1. GaBN2 in P3m1, trigonal, (11-20) surface plane, film thickness 4.3 Å: GLLB-SC theoretical band gap 3.6 eV
2. SnNb5 in Cmmm, orthorhombic, (100) surface plane, film thickness 6.9 Å: EV93 density of states within about 0.2 eV of the Fermi level 1.093 states/eV per atom
3. tetragonal PdO, neutral lithium interstitial (Li_i), O-rich limit, 32-atom supercell: HSE06 hybrid DFT (remark: doubtful: it includes the strain energy of another functional's geometry) formation energy -0.1 eV
4. CaAg5In in I-4m2: r²SCAN+SOC density of states within about 0.4 eV of the Fermi level 0.365 states/eV per atom
5. SnLi2K2Te4 in Fmm2, orthorhombic: vdW-DF-cx hole mass (harmonic mean over directions) 0.639 m_e
6. Al4ZnAg3Sr2 in C222, orthorhombic, substitutional magnesium impurity at the silver site (Mg_Ag) (4-fold site), 1 out of 9: WC density of states within about 0.4 eV of the Fermi level 0.473 states/eV per atom
7. CoNi4 in I4/m, (001) surface, 6.9 Å film: PET-OMat-S (machine-learned potential) surface energy 2.5 J/m²
8. CrSeI in Pmmn, orthorhombic, ultrathin sheet, 3-layer stack: HSE06 hybrid DFT net magnetic moment 1.0 μB per atom
9. Ga2Au in I4/mmm, tetragonal, substitutional tin impurity at the gallium site (Sn_Ga), -1% biaxial strain in the (001) plane, 1/16 doping: vdW-DF-C09 density of states within about 0.4 eV of the Fermi level 0.285 states/eV per atom
10. Ni6Ir2Mn in P-1, triclinic: DFT (PBEsol) (remark: not the ground state) density of states within about 0.2 eV of the Fermi level 1.569 states/eV per atom, spin polarisation near the Fermi level 9.17 %, largest spin moment on one atom 2.596 μB
11. CuRbCl3 in I4/mcm, tetragonal, (100) surface plane, film thickness 10.5 Å: DFT (PBEsol) surface energy 0.1 J/m²
12. Ir2TiCaGe in I-4m2, tetragonal, (100) surface plane, film thickness 8.1 Å: DFT-LDA (remark: doubtful: it includes the strain energy of another functional's geometry) surface energy 1.6 J/m²
13. AgYS2 in C2, monoclinic, (100) surface plane, film thickness 10.0 Å: DFT (PBEsol) electron affinity 4.3 eV
14. Nb2RbCsN4 in F-43m, cubic: PET-OMAD-S (machine-learned potential) Poisson's ratio (Hill average) 0.387, longitudinal speed of sound in a polycrystal 5.450 km/s, transverse speed of sound in a polycrystal 2.344 km/s, elastic Debye temperature 282.5 K
15. InAuHf in Cmcm, orthorhombic, (001) surface plane, film thickness 8.4 Å: rev-vdW-DF2 theoretical band gap 0.0 eV
16. DySBr in Pmmn, orthorhombic, ultrathin sheet, layer count 1: HSE06+D3(BJ) net magnetic moment 1.7 μB per atom
17. Pd2ScLa in P4/mmm, tetragonal, neutral lanthanum antisite on the palladium site (La_Pd), 32-atom host supercell: r2SCAN meta-GGA density of states within about 0.4 eV of the Fermi level 0.833 states/eV per atom
18. CsLiI2 in Immm, (100) surface, 11.7 Å film: r2SCAN meta-GGA electron affinity 1.4 eV
19. MgCu2SiS4 in Pmn21, Pb substituting for Si, 1 in 4: r²SCAN+rVV10 substitution energy 2.2 eV
20. CaPb2O2Cl2, In substituting for Pb in a sheet, 1 in 10: HSEsol theoretical widest gap near the Fermi level 1.889 eV, theoretical gap between filled and empty levels 1.889 eV, net spin moment of the cell 1 μB, largest spin moment on one atom 0.162 μB
21. NiCa6Sb2 in P-62m, hexagonal: DFT (PBEsol) theoretical band gap 0.0 eV
22. NbHf2TiC4 in P2/m, monoclinic, neutral missing carbon atom (v_C) (next to 3 Hf, 2 Nb and 1 Ti), 32-atom host supercell: DFT (PBEsol) density of states within about 0.4 eV of the Fermi level 0.241 states/eV per atom
23. UAs2 in Pnma, orthorhombic, (010) surface plane, film thickness 7.6 Å: r2SCAN meta-GGA density of states within about 0.2 eV of the Fermi level 0.610 states/eV per atom, spin polarisation near the Fermi level 92.90 %, largest spin moment on one atom 2.227 μB
24. B11 AuTi, substitutional platinum impurity at the gold site (Pt_Au), 1 out of 16: HSE06 hybrid DFT density of states within about 0.4 eV of the Fermi level 0.398 states/eV per atom